Calculations on a P_i center in indium phosphide (charge +3, atom: P with 4 P at 2.36 to 2.38 Å, part of the defect) with r2SCAN ΔSCF (remark: such values missed their lab check, which had only other elements; one k-point can split like atoms by about 0.3 eV; less sure, as charge may have moved towards the hole) yield a core-level P 2p binding-energy shift (relative to the perfect crystal) of 3.09 eV and a final-state (screening) part of the P 2p shift (relative to the perfect crystal) of -0.11 eV.